Calculated properties

Compound; Space group; System; Theory; Remark; Result; measured
chalcopyrite ZnSiP₂; -; -; TASK; -; electron effective mass m* 0.35 m_0; electron mass 0.11 m_e (300 K, Hall effect)
tetragonal Ta₅W₄Ni; P4/mmm, No. 123; -; DFT-LDA; -; calculated E_g 0.00 eV; -
beta-Bi₂O₃; -; -; r2SCAN meta-GGA; -; "a 7.852 Å; c lattice constant 5.626 Å; density 8.923 g/cm³; avg. NN distance r_NN 2.120 Å"; a = 7.743, c = 5.631 Å (β), density 9.14 g/cm³ (β, tetragonal)
triclinic C₈H₆N₂O₂S₄; P-1, No. 2; pressurized to 3 GPa; HSE06+D3; -; "longest N–neighbour distance in the first coordination sphere 1.440 Å; change in cell volume -15.23 %"; -
hexagonal CoNi₃; P-6m2, No. 187; -; DFT-LDA; doubtful: the average over energy may be far from the value at the Fermi level itself, and can even change the other way; average DOS within approximately ±0.2 eV of the Fermi level 1.360 states/eV per atom; -
W5Mo; C2/m; -; r2SCAN meta-GGA; -; atomic volume 15.9 Å³/atom; -
tetragonal Sr₄MgZn₃; I4₁/amd, No. 141; -; r2SCAN meta-GGA; -; "density 3.835 g/cm³; avg. NN distance r_NN 3.387 Å; a 7.929 Å; c lattice constant 15.73 Å"; -
monoclinic W₂GeSn₃; Cm, No. 8; sheared by +6.75% between the [010] and [001] axes; revTPSS; -; average DOS within approximately ±0.2 eV of the Fermi level 0.275 states/eV per atom; -
trigonal Ge₅Si₁₀C; P3m1, No. 156; -; HSEsol; -; calculated E_g 0.00 eV; -
tetragonal Pt₅CuP; P4/mmm, No. 123; -; r2SCAN meta-GGA; -; atomic volume 14.9 Å³/atom; -
AlB2-type WB₂; -; -; r2SCAN meta-GGA; -; "elastic stiffness constant C13 284.1 GPa; elastic stiffness constant C33 406.6 GPa; elastic stiffness constant C44 152.0 GPa; Hill-averaged Poisson ratio 0.298; polycrystalline longitudinal sound velocity 6.567 km/s; S-wave velocity of the polycrystalline material 3.520 km/s"; -
orthorhombic ZrFeH; Pmma, No. 51; -; SOGGA; -; net magnetization 0.32 μB per atom; -
tetragonal AgZn₅; P4/mmm, No. 123; -; PBEsol+D3(BJ); doubtful: it includes the strain energy of another functional's geometry; relative energy E_rel (reference: P-62m structure) 56.43 meV per atom; -
cubic AgBC₄As₄; P-43m, No. 215; -; DFT-LDA; -; atomic volume 29.5 Å³/atom; -
tetragonal Sc₂MnAgC; P4/mmm, No. 123; -; DFT (PBEsol); "not the ground state; doubtful; without LO-TO splitting"; ω_max(Γ) 759 1/cm; -
rhombohedral AgInSeTe; R3m, No. 160; -2.4% equibiaxial strain in (0001); DFT (PBEsol); -; calculated E_g 0.00 eV; -
tetragonal Hf₄ZrIr₅; P4/mmm, No. 123; -; MS-B86bl; doubtful: it includes the strain energy of another functional's geometry; formation enthalpy -0.88 eV atom⁻¹; -
monoclinic C₅H₁₄ClN₃; P2₁/c, No. 14; pressurized to 8 GPa; rVV10; -; calculated min. direct gap 4.162 eV; -
monoclinic RuAsP; P2/m, No. 10; -; r2SCAN meta-GGA; -; atomic volume 15.7 Å³/atom; -
orthorhombic Ta₂WCo₅; Pmmm, No. 47; pressurized to 4 GPa; DFT (PBEsol); -; average DOS within approximately ±0.2 eV of the Fermi level 0.954 states/eV per atom; -
Al3GaGe4Se4; C2/m; -; DFT-LDA; -; "orientationally averaged effective hole mass (harmonic average) 0.167 m_0; energy relative to the Pm ordering -0.602 meV per atom"; -
V2Ta3Si4; P21/c; -; PET-OMat-S (machine-learned potential); -; atomic volume 14.7 Å³/atom; -
Co; P4132; -3.6% biaxial strain in the (001) plane, other dimensions held; DFT (PBEsol); doubtful; energy difference ΔE with respect to the unstrained lattice 52.00 meV per atom; -
Ba2SrCu3As3; R32; -; r2SCAN meta-GGA; -; average DOS within approximately ±0.4 eV of the Fermi level 0.221 states/eV per atom; -